Computed values

At the r2SCAN, with a whole hole level, La9BiP6S2 [R-3] (element: P, hole: whole) shows a first inflection point of the P K-edge with a full core hole of 2141.7 eV, an energy of the first absorption maximum at the phosphorus K edge in the full-core-hole (FCH) approximation of 2145.1 eV, an absorption cross-section at the first P K-edge peak with a full core hole of 0.191 Mb and a position of the most intense feature in the phosphorus K-edge spectrum calculated with a full 1s hole of 2145.1 eV.